Computed values

Crystal, Space group, System, Functional, Result, lab value
orthorhombic Ba2CuAgGe6, Amm2, -, hybrid DFT (HSE06), DOS near E_F (about ±0.2 eV) 0.189 states/eV per atom, -
hexagonal ScInSe2, P6_3/mmc, on the lattice of ScInS2, vdW-DF-cx, DOS near E_F (about ±0.2 eV) 0.154 states/eV per atom, -
trigonal In2Se, P-3m1, -1.5% biaxial strain in the (11-20) plane, DFT (LDA), DOS near E_F (about ±0.2 eV) 0.300 states/eV per atom; average Fermi velocity 8.951 10⁵ m/s; strain energy E_s 3.110 meV/atom; average of the two in-plane principal stresses (tension taken as positive) -1.347 GPa, -
hexagonal NaAlSi, P-6m2, -, DFT (PBEsol), DOS near E_F (about ±0.2 eV) 0.250 states/eV per atom; average Fermi velocity 5.405 10⁵ m/s, -
NaCl-type GaTe, -, +1.5% biaxial strain in the (001) plane, optPBE-vdW, DOS near E_F (about ±0.2 eV) 0.480 states/eV per atom; average Fermi velocity 9.547 10⁵ m/s; strain energy E_s 2.423 meV/atom; average of the two in-plane principal stresses (tension taken as positive) 1.044 GPa, -
tetragonal Zn4Cu, I4/mmm, -, WC, DOS near E_F (about ±0.2 eV) 0.270 states/eV per atom, -
trigonal ZrPt2S2Te4, P3m1, at 1.5 GPa, optPBE-vdW, DOS near E_F (about ±0.2 eV) 0.460 states/eV per atom, -
tetragonal Ta4CoSi, I422, "+1.6% uniaxial strain along [110], other dimensions held", DFT (r2SCAN), DOS near E_F (about ±0.2 eV) 0.871 states/eV per atom; strain energy E_s 4.915 meV/atom; uniaxial tensile stress (negative in compression) 6.069 GPa, -
tetragonal RuCoGa2, P4/mmm, -, r2SCAN+rVV10, DOS near E_F (about ±0.2 eV) 0.369 states/eV per atom; average Fermi velocity 5.754 10⁵ m/s, -
MgY2Rh, P4/mmm, -, HISS, DOS near E_F (about ±0.2 eV) 0.667 states/eV per atom, -
orthorhombic CaLaPdAg, Amm2, -, DFT (r2SCAN), DOS near E_F (about ±0.2 eV) 0.681 states/eV per atom; average Fermi velocity 4.153 10⁵ m/s; orientationally averaged unscreened plasma frequency 3.816 eV; ρ × λ (directional average) 16.59 10⁻¹⁶ Ω m², -
CaAgPtGe2, I-4m2, -, HSE12s+SOC, DOS near E_F (about ±0.2 eV) 0.362 states/eV per atom, -
hexagonal SrNi3Si2, P6/mmm, -, revTPSS, DOS near E_F (about ±0.2 eV) 0.672 states/eV per atom, -
Ga2AlN2Sb, Cm, -, DFT (r2SCAN), DOS near E_F (about ±0.2 eV) 0.195 states/eV per atom, -
tetragonal AgLaPt, P4/nmm, on the lattice of MgLaPt, HSEsol+SOC, DOS near E_F (about ±0.2 eV) 0.378 states/eV per atom, -
tetragonal Hf3ZrRh2, P4/mmm, -, DFT (LDA), DOS near E_F (about ±0.2 eV) 0.778 states/eV per atom, -
tetragonal Nb2Au, P4/nmm, -, hybrid DFT (HSE06), DOS near E_F (about ±0.2 eV) 0.565 states/eV per atom, -
cubic SnGe, F-43m, at 1 GPa, WC, DOS near E_F (about ±0.2 eV) 0.040 states/eV per atom, -
cubic CuSb, Fm-3m, -, DFT (r2SCAN), DOS near E_F (about ±0.2 eV) 0.449 states/eV per atom; average Fermi velocity 12.45 10⁵ m/s; orientationally averaged unscreened plasma frequency 9.848 eV; ρ × λ (directional average) 6.526 10⁻¹⁶ Ω m², -
gupeiite (Fe3Si), -, -, DFT (LDA), DOS near E_F (about ±0.2 eV) 1.069 states/eV per atom; average Fermi velocity 1.626 10⁵ m/s; spin polarisation in the vicinity of the Fermi level 47.73 %; highest spin moment of any atom 2.283 Bohr magnetons, "ordered moment = 2.2 μB (D0_3 (AlFe3 type), for Fe, 0 K, C site)"
HfV3CN3, Amm2, on the lattice of HfNb3CN3, DFT (r2SCAN), DOS near E_F (about ±0.2 eV) 0.381 states/eV per atom, -
Pd7Sn, Fm-3m, -, r2SCAN+SOC, DOS near E_F (about ±0.2 eV) 1.080 states/eV per atom, -
rhombohedral Y2TeSe, R3m, +0.75% uniaxial strain along [11-20], DFT (PBEsol), DOS near E_F (about ±0.2 eV) 0.195 states/eV per atom; strain energy E_s 0.351 meV/atom; uniaxial tensile stress (negative in compression) 0.619 GPa, -
NbVB8, C2/m, at 3 GPa, DFT (LDA), DOS near E_F (about ±0.2 eV) 0.321 states/eV per atom, -